Computed values

Bi2PbSnO6 (P4/mmm) | SevenNet-l3i5 (machine-learned potential) | volume per atom 15.2 Å³ per atom
ordered GeS0.25Se0.75 (No. 6) | r2SCAN+rVV10 | volume per atom 23.1 Å³ per atom